{"formula": "V_S near the interface of amorphous HfO₂ deposited on monolayer WS₂", "case": "1.5 Å from interface 1 in monolayer WS₂", "xc": "HSE06+D3(BJ)", "remark": "one site in one model; one charge is only metastable; this method missed its lab check", "(-1/-2) charge transition level above the VBM of monolayer WS₂ [eV]": 2.16}